Computed values

According to r²SCAN, an In atom (with a share of the trapped electrons; neighbours O at 2.08, 2.12, 2.18, 2.54 and 2.60 Å; nearest metal Ga at 3.01 Å; 1.94 Å from the defect) at an O vacancy (charge 0; the missing O was bonded to 1 In and 2 Ga; nearest metals Ga at 1.3 Å, In at 1.9 Å, Ga at 2.0 Å, Zn at 3.3 Å and Ga at 3.4 Å) in amorphous mixed oxide of indium, gallium and zinc in the atomic proportions 1:4:1 (remark: not checked against measurements; a learned potential made the glass; with the core hole its sign may differ) has a ΔE<sub>B</sub>(In 1s, initial state) with respect to the pristine-film In average of 0.37 eV and an initial-state ΔBE(In 1s) vs. the same atom without the defect of 0.22 eV.

At the r²SCAN+rVV10 level, the reaction Te-O + NH3 → Te-NH2 + H-O of one molecule with one Te-O bond in amorphous TeO2 (at one 2.12 Å bond picked for a low product, with the attacked Te bonded to 4 O, and the leaving O to 2 Te at an angle of 141° to the bond) (remark: barely checked against measurements; a learned potential made the glass; other bonds change too; probably about 0.2 eV too low, to judge by coupled cluster on molecules; the highest of 2 saddles) shows an activation energy relative to the molecule's lowest-energy state next to the bond of 0.05 eV.

At the r²SCAN level, Si-site N at the Si core of the 90° Lomer dislocation in carborundum in F-43m (Burgers vector 1/2⟨110⟩, line along ⟨110⟩, glide plane (001), core structure: 5/7 ring, one defect per 12.3 Å of line) (remark: the crystal between the cell's cores is strongly sheared) shows a nearest-neighbor distance of N in bulk, q = +1 of 1.68 Å and a net charge on the nitrogen atom from Löwdin population analysis, for the bulk defect with total charge +1 of 0.04 e.

At the LAK ΔSCF on r²SCAN geometries level, an O atom (of a hydroxyl; neighbours In at 2.15 Å (which has 5 O), In at 2.17 Å (5 O); H at 0.974 Å; 0.97 Å from the defect) at interstitial H (charge -1; as a hydroxyl; nearest metals In at 2.6 Å, In at 2.7 Å, In at 2.9 Å, In at 3.2 Å and In at 3.2 Å) in non-crystalline In<sub>2</sub>O<sub>3</sub> (remark: a learned potential made the glass; metals trap two of the electrons, and in HSE06 such forms are almost never as stable as charge +1; includes a lasting rearrangement of the glass; without the cell's charged background, about 0.2 eV higher per unit of positive charge) shows a ΔBE(O 1s) relative to the O mean in the defect-free film of 1.22 eV.

According to G0W0@ωB97X-D3(BJ)//ωB97X-D3(BJ), gaseous NEt3 (name: triethylamine) has a BE of occupied level 7 (levels counted from the highest, degeneracies grouped) of 14.0 eV, a BE of occupied level 8 (levels counted from the highest, degeneracies grouped) of 14.4 eV, a BE of occupied level 9 (levels counted from the highest, degeneracies grouped) of 14.7 eV, a BE of occupied level 10 (levels counted from the highest, degeneracies grouped) of 15.4 eV, a BE of occupied level 11 (levels counted from the highest, degeneracies grouped) of 16.5 eV and a BE of occupied level 12 (levels counted from the highest, degeneracies grouped) of 18.5 eV.

According to DD-PBE0 on HSE06 geometries, the complex formed by fluorine substituting for oxygen and strontium substituting for hafnium (FO–SrHf) in o-hafnium(IV) oxide in Pca2<sub>1</sub> (charge 0, spin 1/2, on the O site with 3 Hf at a mean 2.10 Å, about C1 symmetry, nucleus: Hf with 7 O at 2.01 to 2.33 Å, 2.08 Å from the atom with the most spin) (remark: this charge is never the stable one; the electron may be partly the host's own; the isotropic part lacks core polarization) has a ¹⁷⁷Hf isotropic hyperfine parameter a<sub>iso</sub> of -23.4 MHz and a dipolar ¹⁷⁷Hf hyperfine coupling constant T (A∥ = a<sub>iso</sub> + 2T) of -0.92 MHz.

According to DD-PBE0 on HSE06 geometries, Hf on Si's site next to a vacancy of N in beta-Si3N4 in P63/m (charge -2, spin 1/2, on the N site with 3 Si at a mean 1.74 Å, about Cs symmetry, nucleus: Si with 4 N at 1.68 to 1.75 Å, 3.03 Å from the atom with the most spin, mean of 2 alike) (remark: the isotropic part lacks core polarization) has an isotropic HFCC of ²⁹Si of -9.39 MHz and an A<sub>dip</sub>(²⁹Si) (A∥ = A<sub>iso</sub> + 2A_dip) of -0.58 MHz.

At the HSE06 on r²SCAN geometries level, an O atom (neighbours Ga at 1.84 Å (which has 5 O), Ga at 1.94 Å (5 O), Ga at 2.16 Å (4 O); 2.45 Å from the defect) at an O vacancy holding two H (charge 0; as two H on metals; the missing O was bonded to 3 Ga; nearest metals Ga at 1.9 Å, Ga at 2.3 Å, Ga at 2.7 Å, Ga at 3.0 Å and Ga at 3.3 Å) in non-crystalline In-Ga oxide of metal composition In:Ga = 1:2 (remark: such values missed their lab check; a learned potential made the glass; includes a lasting rearrangement of the glass) shows a ¹⁷O C_Q of 4.84 MHz and an EFG asymmetry parameter η of 0.44.

At the PBEsol level, a 3-atom tantalum cluster on oxygen-covered W(110) (1/2 monolayer, three-fold hollows, 2×1) (lowest-energy configuration found, surface reaction allowed) (remark: the same calculation in r2SCAN+rVV10 missed its lab check; it reacts with the surface, and a lower structure may well be missing) shows an energy released per atom when isolated adatoms aggregate into the cluster (positive if exothermic) of 1.10 eV, an energy per atom relative to the bulk metal of 0.18 eV and a binding energy per atom relative to free atoms (positive = bound) of 8.75 eV.

At the LAK on r²SCAN geometries level, an In atom (bonded to 6 O; 2.31 Å from the defect) at an O vacancy with one H 3.7 Å away (charge +1; as H on metal; the missing O was bonded to 3 In and 2 Zn; the metals nearest to the vacant site are Zn at 2.2 Å, In at 2.2 Å, In at 2.3 Å, In at 2.5 Å and Zn at 2.5 Å) in amorphous In-Ga-Zn oxide (In:Ga:Zn = 2:1:3) (remark: such values missed their lab check, which had only other elements; a learned potential made the glass) shows a nuclear quadrupole interaction constant C_Q(¹¹⁵In) of -127 MHz.

At the B2GP-PLYP-D3(BJ)//ωB97X-D3(BJ) level, the gas-phase dissociative ionization e⁻ + SiF3(hmds) → SiF2(hmds)⁺ (rearranged) + F + 2 e⁻ (hmds: bis(trimethylsilyl)amido) (remark: not checked against measurements) shows a thermodynamic threshold (T = 0 K) of 12.33 eV.

According to HSE06, interstitial zinc (Zn<sub>i</sub>) in ordered AlSb<sub>0.125</sub>As<sub>0.875</sub> in F-43m (ordered phase of the alloy) (remark: a lower state may be missing; a charge may not be stable; this method missed its lab check) has a double donor level (2+/+) above E<sub>v</sub> of 0.95 eV, a double donor level (2+/+) below E<sub>c</sub> of 0.72 eV, a donor level (+/0) above E<sub>v</sub> of 1.13 eV and a donor level (+/0) below E<sub>c</sub> of 0.53 eV.

According to optB88-vdW//rev-vdW-DF2, MoO<sub>2</sub>F<sub>2</sub>* → MoO<sub>2</sub>F* + F* on Mo(110) precovered with 10.7 NH/nm² (in-plane cell area 1.12 nm²) (remark: the same calculation in rev-vdW-DF2 missed its lab check on clean surfaces' barriers; the barrier may be too high, as the path starts above the reactants' lowest state; the layer rearranges into a higher form than its reference, and a lower one may exist) has an apparent activation barrier, referenced to the gas-phase reactant of -1.85 eV and a coverage-induced shift of the transition-state energy from its clean-surface value, both relative to the gas phase of 1.82 eV.

According to LAK ΔSCF on r²SCAN geometries, a Ga atom (with a share of the trapped electrons; neighbours O at 1.83, 1.85 and 1.88 Å; nearest metal Zn at 2.70 Å; 1.62 Å from the defect) at an O vacancy (charge 0; the missing O was bonded to 1 Ga and 2 Zn; nearest metals Zn at 1.6 Å, Zn at 1.6 Å, Ga at 1.6 Å, Zn at 3.3 Å and Zn at 3.4 Å) in non-crystalline Ga-Zn oxide of metal composition Ga:Zn = 1:2 (remark: not checked against measurements; a learned potential made the glass) has a ΔBE(Ga 2p) relative to the Ga mean in the defect-free film of -0.59 eV.

According to HSE06 on r²SCAN geometries, an In atom (bonded to 6 O at 2.04 to 2.64 Å) in non-crystalline In-Ga oxide of metal composition In:Ga = 3:1 (non-defective cell, melt-quench realization 6) (remark: such values missed their lab check, which had only other elements; a learned potential made the glass) has a nuclear quadrupole interaction constant C_Q(¹¹⁵In) of 239 MHz.

According to rev-vdW-DF2, adsorbed PF<sub>3</sub> on Al/Ru-terminated RuAl(110) (remark: this method missed its lab check on binding energies) has a harmonic Gibbs free energy of adsorption at 10 Pa and 200 °C of -0.78 eV, a harmonic Gibbs free energy of adsorption at 10 Pa and 300 °C of -0.53 eV and a harmonic Gibbs free energy of adsorption at 10 Pa and 400 °C of -0.28 eV.